Computed values

| Crystal | Space group | System | Method | Result |
|---|---|---|---|---|
| L12 TiCo3 | Pm-3m | Ge substituting for Ti, 1 in 8 | PBEsol | density of states within about 0.4 eV of the Fermi level 1.370 states/eV per atom; spin polarisation near the Fermi level -12.96 %; largest spin moment on one atom 0.273 μB |
| β-RbSiH3 | - | - | HISS+SOC | computed band gap 3.1 eV |